First-principles data

Within r2SCAN, Ba2RhPdGe (P4/nmm) is found to have a calculated bandgap energy of 0.0 eV.

Zr2Ga2Al (Fdd2) was studied in r2SCAN, where its unscreened Drude plasma energy equals 3.33 eV, its minimum unscreened plasma energy over polarizations equals 2.66 eV, its first (lowest) plasmon energy equals 16.16 eV, its solar absorptance at zero transmittance equals 47 %, its T_lum (film thickness 10 nm) equals 25 % and its hyperbolic bandwidth equals 0.00 eV.